We ran r2SCAN+rVV10 on triclinic C₃₂H₂₈N₁₀O₄S₂ (P1̄) and found that its energy above the convex hull is 255 meV/atom, its cohesive energy (E_coh) is 5.04 eV per atom and its ρ_calc is 1.51 g/cc.
We ran r2SCAN on tetragonal RuScSn₂ (I4/mmm) and found that its scandium 3d density of states at the Fermi energy per eV per scandium atom is 0.35, its ruthenium 4d density of states at the Fermi energy per eV per ruthenium atom is 0.37, its tin 5s density of states at the Fermi energy per eV per tin atom is 0.076 and its tin 5p density of states at the Fermi energy per eV per tin atom is 0.29.
We ran r2SCAN on rhombohedral F₆SrTc (R3̄m) and found that its electron band mass is 9.70 m₀.
When C7H7BrO2 (P21) is calculated with HSE06, the calculated energy gap is 5.78 eV.
We ran HSE06 on Cs2SiIBr5 (I4mm) and found that its calculated energy gap is 2.06 eV.
We ran r2SCAN on hexagonal Ag₆AlMg (P6̄m2) and found that its compression modulus is 100 GPa.
When rhombohedral F₆NbSr (R3̄m) is calculated with HSE06, the calculated direct band gap is 2.38 eV.
We ran r2SCAN on NbFeAs (F-43m) and found that its stiffness coefficient c11 is 356 GPa, its stiffness coefficient c12 is 126 GPa and its stiffness coefficient c44 is 99.4 GPa.